| Formula | Symmetry | Theory | Result |
|---|---|---|---|
| VMoSi | P-62m | DFT (r2SCAN) | ε″ (interband, 0.5 eV) 74; ε″ (interband, 0.75 eV) 71; ε″ (interband, 1 eV) 51; ε″ (interband, 1.25 eV) 44; ε″ (interband, 1.5 eV) 41; ε″ (interband, 2 eV) 32 |
| hexagonal Ba5In3Ga2Sn | P-6m2 | DFT (r2SCAN) | ε″ (interband, 3 eV) 15; ε″ (interband, 5 eV) 4.5 |
| monoclinic Ca2Ir2Al3 | C2/m | DFT (r2SCAN) | ε″ (interband, 3 eV) 9.8; ε″ (interband, 5 eV) 5.6 |
| orthorhombic Pd5Ga | Cmmm | DFT (r2SCAN) | ε″ (interband, 0.5 eV) 83; ε″ (interband, 0.75 eV) 60; ε″ (interband, 1 eV) 47; ε″ (interband, 1.25 eV) 41; ε″ (interband, 1.5 eV) 30; ε″ (interband, 2 eV) 17 |